r2SCAN+rVV10 with HSE06 band edges gives I41/amd GdVO4(110) on I-42d SiO2(001) (remark: 4f levels left out) a hole barrier from the film into the substrate of -0.14 eV and an electron barrier from the substrate into the film of -3.51 eV.
r2SCAN+rVV10 with HSE06 band edges predicts that an orthorhombic Tl2BeF4(100)/cubic MgAl2O4(111) stack has a hole barrier from the film into the substrate of -0.64 eV and an electron barrier from the substrate into the film of -2.85 eV.
r2SCAN+rVV10 with HSE06 band edges predicts that a rhombohedral MgTiO3(01-12)/monoclinic HfZrO4(10-2) [ferroelectric hafnia (210)] stack has a hole barrier from the film into the substrate of -0.25 eV and an electron barrier from the substrate into the film of -0.70 eV.
r2SCAN+rVV10 with HSE06 band edges gives a cubic InAs(110)/orthorhombic SrGd2O4(001) stack (remark: 4f levels left out) a hole barrier from the film into the substrate of 2.32 eV and an electron barrier from the substrate into the film of -2.48 eV.